DFT-LDA run on tetragonal Ni4CuAl5 in P4/m (remark: doubtful: the average over energy may be far from the value at the Fermi level itself, and can even change the other way) finished: density of states within about 0.2 eV of the Fermi energy = 0.336 states/eV per atom
WC run on SnSSe, sheet, +1.5% uniaxial strain in its plane, at right angles to a shortest lattice vector finished: calculated energy gap = 0.69 eV